Computed values

With ωB97X-D3(BJ), we obtain for gaseous ZrOF (name: fluorooxozirconium) a ZPVE of 0.116 eV.

Calculations on the point defect Fe_{Si} in sinoite (Si₂N₂O) (minimum-energy configuration at every charge state) with hybrid DFT (HSE06) (remark: not checked against measurements) yield a defect relaxation volume for q = 0 of 4.9 Å³.

Calculations on a peroxo species hosting self-trapped holes (charge state +2) in amorphous In-Ga-Zn-O (cation composition 3:1:2) (avg. of sites at the VB top) with DFT (r2SCAN) (remark: a learned potential made the glass; not checked against measurements, and a related check on crystals missed) yield a (2+/0) charge transition level below the CBM of 1.12 eV and a (2+/0) charge transition level above the VBM of -0.03 eV.

With LC-ωPBE-D3(BJ)/SMD//B3LYP-D4, we obtain for the aqueous cleavage of the Ga-O bond of Ga(OH)2(H2O)-OIn(OH)2(H2O) (a cluster model of an oxide of In, Ga, Zn or Sn, such as IGZO or ITO) by HF2⁻ (3 further explicit waters, etchant at 1 mol/L, a path on which the metal first binds the new group) (remark: this method missed its lab check; rough, as its top isn't a saddle; the metal has fewer neighbors than in many solids, so may react far more easily than its film; the metal may hold too few waters; ωB97M-V's barriers on metals are below measured ones; forms with a further bridge, which can be much lower, were left out) a maximum Gibbs energy rise from the reactants or any minimum to a later transition state at 25 °C of 15.7 kJ mol⁻¹ and a decadic logarithm of the Eyring–Polanyi rate per bond in s⁻¹ at 25 °C with etchant at 1 mol dm⁻³ of 10.0.

With DFT (r2SCAN), we obtain for a Ga atom (neighbours O at 1.85, 1.86 and 1.90 Å; nearest metal Zn at 3.08 Å; 2.06 Å from the defect) with the most spin in its sphere at an O vacancy (charge +1; the missing O was bonded to 1 In, 1 Ga and 1 Zn; nearest metals Ga at 2.1 Å, In at 2.1 Å, Zn at 2.5 Å, Zn at 3.2 Å and Ga at 3.4 Å) in amorphous In-Ga-Zn oxide (In:Ga:Zn = 1:3:6) (remark: a learned potential made the glass; this form is never the stable one in HSE06) a local s spin magnetization inside the PAW sphere of 0.129 electrons, an on-site p spin magnetisation within the PAW radius of 0.107 electrons and a d component of the site-projected spin magnetisation (PAW sphere) of 0.001 electrons.

Calculations on perovskite-phase CaTiO₃ with Y occupying 1 of the Ti sites and F occupying 1 of the O sites in 8 formula units (minimum-energy configuration among those sampled, fully optimized, P1 symmetry, a ≤ b ≤ c in pseudocubic notation, monodomain, clamped-cell response at 0 K) with r2SCAN+rVV10 with PBEsol's Born charges and ε∞ (remark: this method missed its lab check; the cell is polar, so this may be a frozen ferroelectric's response; r2SCAN+rVV10 overestimates undoped CaTiO3's permittivity) yield an average static permittivity ⟨εs⟩ of 73.9, a static κ along the a axis of 72.9, a static permittivity εb of 76.7 and a static relative permittivity along the c axis of 72.1.

With rev-vdW-DF2, we obtain for the band of the Si-O stretch of OH bonded to Si (mixed with the motion of the slab's own bonds; 2 modes per cell) at the reacting site after the step O-H* + O-SiMe2(NMe2)* → (O)2SiMe2* + HNMe2 (earlier: SiMe2(NMe2)2 binds at O-H and loses NMe2 as HNMe2) on amorphous SiO₂ surface with 4.1 OH groups per nm² (A_cell = 1.5 nm²) (remark: not checked against measurements; one small patch, and a learned potential made the glass; the product may have lower forms) an IIR per cell (E ⊥ surface) of 58 km/mol.

Calculations on vacancy-compensated Sr-doped Pca2₁ ZrO₂, Sr on 3.12% of cation sites and vacancies on 1.56% of O sites (biaxially strained (0%) (111) film, one Zr₃₁SrO₆₃ special quasi-random supercell, monodomain state, direction 1 the long axis and direction 3 the polar axis, with P measured from fluorite) with r2SCAN+rVV10 (remark: not checked against measurements) yield a stress-form piezoelectric constant (e33) of -1.61 C/m2, a stress-form piezoelectric constant (e31) of -1.49 C/m2, a stress-form piezoelectric constant (e32) of -1.97 C/m2, a stress-form piezoelectric constant (e15) of -0.25 C/m2 and a stress-form piezoelectric constant (e24) of 0.65 C/m2.

Calculations on H⁺ release from [Al(NH₂OH)(H₂O)₅]³⁺ to form [Al(NH₂OH)(OH)(H₂O)₄]²⁺ in aqueous solution (ligand, in any protonation state: hydroxylamine) with ωB97M-V/SMD//B3LYP-D4 with 12 explicit outer waters (remark: this method missed its lab check; the method's mean absolute error on like measurements is 1.6 log units) yield an acid dissociation constant (pKa) at 25 °C of 5.8 and a standard reaction free energy ΔG° at 25 °C of 33.1 kJ mol⁻¹.

With hybrid DFT (HSE06), we obtain for Ni on Hf's site in monoclinic HfO2 (P21/c) (in its lowest form at each charge) (remark: the spin is unsure; not checked against measurements) a relaxation volume of the defect with charge -1, electron chemical potential at the VBM of -2.2 Å³ and a defect relaxation volume in charge state -1 at EF = E_CBM of -2.2 Å³.

With r2SCAN-D4//ωB97X-D3(BJ), we obtain for gaseous SiH3I (name: iodosilane) (remark: not checked against measurements) an adiabatic electron affinity (EA_a) of 0.53 eV and an anion vertical electron detachment energy (VEDE) of 2.06 eV.

With DFT-LDA, we obtain for polar orthorhombic (space group No. 29) Hf₀.₅Zr₀.₅O₂ co-substituted with La (6.25% of cation sites) and Ge (3.12% of cation sites) plus compensating O-site vacancies (1.56% of O sites) (all stresses relaxed to zero, one SQS model Zr₁₅Hf₁₄La₂GeO₆₃, homogeneous (not domain-wall) switching with polar and spacer layers swapped) (remark: the same calculation in r2SCAN+rVV10 missed its lab check; includes an atom's hop to another site; real films switch at far lower fields) an intrinsic coercive field from the maximum slope of the switching path, forward of 15.1 MV/cm and an intrinsic Ec from the steepest slope of the path (backward) of 8.1 MV/cm.

Calculations on the Si adatom on Si-terminated C49 HfSi2(021) (top atoms shifted to the lowest form found in the cut's own cell) with RPBE (remark: the same calculation in r2SCAN missed its lab check on pure metals' adatoms; uses lower magnetic states in which it wasn't relaxed) yield an energy barrier to migration parallel to [100] of 0.34 eV, a total activation energy of diffusion (E_form + E_mig) in the [100] direction, stoichiometric crystal at 300 °C of 0.58 eV and an Em along [100] (from the lowest metastable state on the path) of 0.21 eV.

Calculations on the reaction CH3C* → CH3* + C* on Si-terminated hexagonal MoSi2(10-11) with optB88-vdW//rev-vdW-DF2 (remark: not checked against measurements) yield a reaction energy relative to isolated adsorbed species, without coadsorbate interactions of -0.08 eV.

With B2GP-PLYP-D3(BJ)//ωB97X-D3(BJ), we obtain for gaseous IrOCl (name: chlorooxoiridium) an electronic energy difference (triplet minus singlet) of 0.62 eV.

Calculations on the gas-phase dissociation HfCl3(NHMe) → HfCl3 + NHMe with r2SCAN-D4//ωB97X-D3(BJ) (remark: not checked against measurements) yield a D_0 of 4.24 eV.

With LC-ωPBE-D3(BJ)/SMD//B3LYP-D4, we obtain for the aqueous reaction of the OH⁻ ion with BF₂-OSi(OH)₃ (a model cluster for borosilicate glass) that breaks the B–O bond (3 extra explicit H2O, [etchant] = 1 M, associative pathway) (remark: this method missed its lab check) a Gibbs free energy of the reactant complex relative to the separated reactants at 25 °C of -18.8 kJ mol⁻¹, a free energy of the adduct intermediate relative to the isolated reactants at 25 °C of -111.5 kJ mol⁻¹ and a ΔG of the product complex vs. separated reactants (25 °C) of -109.0 kJ mol⁻¹.

With r2SCAN with semicore states, we obtain for a Ga atom (bonded to 4 O at 1.80 to 1.93 Å) (the higher in coupling of 2 such) in non-crystalline Ga-Zn oxide of metal composition Ga:Zn = 2:1 (quenched, defect-free, sample ID 2) (remark: such values missed their lab check; a learned potential made the glass) a ⁷¹Ga quadrupole coupling C_Q (eQV_zz/h) of 13.9 MHz.

With DFT (PBEsol), we obtain for an interstitial N atom at the Ru(0001)/CoSi₂(111) coincidence interface with Si termination on the CoSi₂ side (one solute atom per 0.86 nm², with Ru strained 2% and 2% to fit a 7:13 surface-cell match at 5.2° rotation) (remark: the same calculation in r2SCAN missed its lab check; an idealized interface, with no sites tried inside the Ru; the conductor would break within itself first) a ΔW_sep per solute atom (Rice-Wang), solute on the Ru fracture surface, negative for embrittlement of -2.00 eV.

Calculations on calcium-doped Hf₀.₅Zr₀.₅O₂, antipolar orthorhombic phase (Pbca), 9.38% of cation sites doped, 4.69% of oxygen sites vacant as compensation (stress-free, Zr₁₅Hf₁₄Ca₃O₆₁ SQS supercell, one configuration) with r2SCAN+rVV10 (remark: not checked against measurements) yield a smallest of the three pseudocubic lattice parameters of 5.069 Å, an intermediate pseudocubic lattice parameter of 5.128 Å and a max(apc, bpc, cpc) of 5.199 Å.

With DFT (r2SCAN), we obtain for w-CdS with a 180° domain wall on (314̄0) (IDB* structure, kink-kink separation 3.5 cells, kink-mediated wall motion using the existing kinks, ε_biax = +3% (⊥ polar axis)) (remark: not checked against measurements) an EDW of 88.1 mJ/m², a DW migration barrier (whole wall, one step) of 32.5 mJ/m² and a polarisation difference between the two domains separated by the wall of 93.6 μC/cm².

With harmonic transition-state theory on r2SCAN+rVV10//rev-vdW-DF2, we obtain for SiClI₂* decomposition to SiI₂* + Cl* on the Si termination of C49-TiSi₂(021) in the a < c < b cell setting (remark: the same calculation in rev-vdW-DF2 missed its lab check on barriers; an adsorbate has partly split; the barrier may be far too high, as the path may not begin at the reactant's lowest pose) a log10 of the reverse rate constant in s⁻¹ at 300 °C, per site at unit coverages of 1.9.

Calculations on monoclinic (P21/c) Hf0.5Zr0.5O2 with Sc on 12.5% of the cation sites and Ta on 12.5% of the cation sites (stress-free, one quasi-random Hf12Zr12Sc4Ta4O64 cell) with DFT-LDA (remark: not checked against measurements) yield a ⟨ε∞⟩ of 5.25.

Calculations on the reaction Si-OH + H2 → Si-H + H2O of one molecule with one Si-OH bond in amorphous Si₃₆O₇₅H₆ cell representing SiO₂ with one OH per six silicon atoms (scission of one typical 1.62 Å bond, first shell of attacked Si: 4 O, of departing O: 1 H + 1 Si, O-centered angle involving this bond 124°) with r2SCAN+rVV10 (remark: barely checked against measurements; the glass is a bond-switching model; probably about 0.2 eV too low, to judge by coupled cluster on molecules) yield an energy of the transition state with respect to the separated reactants (free molecule and glass) of 2.27 eV and an energy barrier relative to the most stable pre-reaction complex at the bond of 2.23 eV.